Simulation summary

With GGA-PBEsol, we obtain for Ca2RhNi3Sb4 in P-4m2 a density of states within about 0.4 eV of the Fermi level of 0.601 states/eV per atom.
Calculations on quaternary Heusler CrFeCoGa in F-43m with MS-PBEl (remark: doubtful) yield a density of states within about 0.4 eV of the Fermi level of 0.511 states/eV per atom, a spin polarisation near the Fermi level of 74.80 % and a largest spin moment on one atom of 2.377 μB.